crystal & symmetry & method & result \\
\hline
CsLi3Ta4Se12 & Im-3 & MACE-MPA-0 (machine-learned potential) & G_Hill 23.23 GPa; E_VRH 59.81 GPa; C11 91.67 GPa; C12 24.56 GPa; C44 18.09 GPa; ν_H 0.288 \\
Zr8CoNiGa2 & P422 & MACE-MPA-0 (machine-learned potential) & G_Hill 34.72 GPa; E_VRH 93.98 GPa; C11 160.0 GPa; C12 101.1 GPa; C13 75.26 GPa; C33 145.1 GPa \\
orthorhombic Pt5Ti2Al7 & Cmmm, no. 65 & PET-OMat-S (machine-learned potential) & G_Hill 53.69 GPa; E_VRH 144.8 GPa; ν_H 0.349; isotropic aggregate V_P 4.817 km/s; isotropic aggregate V_S 2.321 km/s; elastic-constant Debye temperature T_D 315.0 K \\
ZnSnN2 & P21/c & SevenNet-0+D3(BJ) (machine-learned potential) & G_Hill 48.91 GPa; E_VRH 130.3 GPa; structural energy difference relative to the R3m form -13.68 meV atom⁻¹; ν_H 0.333; isotropic aggregate V_P 5.625 km/s; isotropic aggregate V_S 2.817 km/s \\
tetragonal NbS & I41md, no. 109 & PET-MAD-S 1.6 (machine-learned potential) & G_Hill 65.98 GPa; E_VRH 175.7 GPa; E − E(NiAs-type) -2.14 meV atom⁻¹; ν_H 0.331; isotropic aggregate V_P 6.296 km/s; isotropic aggregate V_S 3.162 km/s \\
Lu2Si2Se7 & C2/m & PBEsol & G_Hill 20.40 GPa; E_VRH 53.31 GPa; ν_H 0.306; isotropic aggregate V_P 3.680 km/s; isotropic aggregate V_S 1.944 km/s \\
rhombohedral Al7NP3As3 & R3m, no. 160 & SevenNet-0 (machine-learned potential) & G_Hill 19.31 GPa; E_VRH 53.73 GPa; C11 97.35 GPa; C12 78.81 GPa; C13 59.06 GPa; C33 159.5 GPa \\
rhombohedral Sn2Si7C & R3m, no. 160 & PET-OMat-S (machine-learned potential) & G_Hill 48.86 GPa; E_VRH 121.6 GPa; C11 145.8 GPa; C12 44.08 GPa; C13 39.75 GPa; C33 175.2 GPa \\